formula & space group & system & functional & result \\
\hline
B8 FeO & P63/mmc & +4.5% uniaxial strain along [11-20] & DFT-HSE06 & magnetic moment 0.00 μB per atom \\
Zr$_{2}$SrBaO$_{6}$ & Amm2 & under biaxial strain of +1.2% in the (001) plane & DFT-PBEsol & calculated bandgap energy 3.12 eV \\
PtNi3Ge4 & Cmmm & at 4 GPa & DFT-PBEsol & unit-cell parameter a 5.836 angstrom; b 11.72 angstrom; c-axis lattice parameter 3.051 angstrom; density 10.53 g/cm3; average nearest-neighbor distance 2.552 angstrom; shortest Pt–neighbor distance in the first coordination shell 2.657 angstrom \\
osbornite (titanium mononitride) & - & [110]–[001] shear strain: +1.8% & DFT-PBEsol & DOS within ~0.2 eV of E$_{F}$ 0.419 states/eV per atom; mean Fermi velocity ⟨v$_{F}$⟩ 7.072 10⁵ m/s \\